Simulation summary

| Crystal | Symmetry | Theory | Remark | Ga4C–Al4C mixing energy (R-3m endmembers as reference) [meV per atom] |
|---|---|---|---|---|
| Ga2Al10C3 | C2 | PBE+D3 | doubtful: it includes the strain energy of another functional's geometry | -48.95 |